formula  space group  case  functional  remark  result
LiO8W2Y  #13  Hg-on-Li substitution, 1 in 4  DFT (PBEsol)  -  net spin magnetic moment per cell 1 μ_B; largest local spin magnetic moment μ_spin 0.179 μ_B
Ru3Ti2Zr  #123  (110) face, 8.8 Å film  r2SCAN meta-GGA  -  work function Φ 4.45 eV
As3CsRb  #69  -  MS0  -  calculated widest DOS gap near the Fermi level EF 0.676 eV; calculated highest occupied to lowest unoccupied eigenvalue gap 0.676 eV
L12 Pd3Sn  Pm-3m  Mo substituting for Pd, 1 in 24  r2SCAN meta-GGA  -  lattice parameter along the a axis 4.011 Å; average distance from the impurity site to the 12 nearest atoms 2.842 Å; relative change in volume per atom 0.665 %
Si4TaTi3  #36  -  r2SCAN meta-GGA  -  average distance d_avg from Ta to the 7 nearest atoms 2.628 Å
Nb8Ru  -  (101)-oriented film, about 9 Å thick ({310} on the underlying cubic axes)  HSEsol  doubtful: this k-mesh is coarse for a metal  work function Φ 3.64 eV
H4Hf4I4SeTe3  #160  -  rVV10  -  enthalpy of formation -0.88 eV atom⁻¹
Mg2Ti4CN  P-3m1  -  DFT (PBEsol)  -  enthalpy of formation -0.77 eV atom⁻¹
NV2Zn  #166  -  r2SCAN+D3(BJ)  -  density of states within about 0.4 eV of the Fermi energy 0.663 states/eV per atom
W2Ir9Pd  P4/mmm  Ni substituting for Pd, 1 in 4  DFT (PBEsol)  -  density of states within about 0.4 eV of the Fermi energy 0.695 states/eV per atom
Bi4NiPd3Zr4  #42  -  SevenNet-0 (machine-learned potential)  doubtful: it includes the strain energy of another functional's geometry  energy of mixing ΔE_mix (reference states: ZrNiBi and ZrPdBi, both in space group Pmma) 8.614 meV atom⁻¹
Cu2GaHf2InPd2  #115  neutral Hf vacancy defect (14-fold site), 32-atom cell  HSE06 hybrid DFT  -  density of states within about 0.4 eV of the Fermi energy 0.310 states/eV per atom
Bi2PtSc6  #157  neutral Bi vacancy defect, 27-atom cell  r2SCAN+SOC  -  density of states within about 0.4 eV of the Fermi energy 1.122 states/eV per atom
MoTaW2  #99  (110) face, 4.5 Å film  HSE12s  doubtful: it includes the strain energy of another functional's geometry  surface formation energy 3.48 J m-2
GeNb2Sb2Si  #115  neutral Nb-on-Sb antisite defect, 24-atom cell  r2SCAN meta-GGA  -  density of states within about 0.4 eV of the Fermi energy 0.295 states/eV per atom
NbS6Se4Sn4  #156  -  HISS  -  density of states within about 0.4 eV of the Fermi energy 0.129 states/eV per atom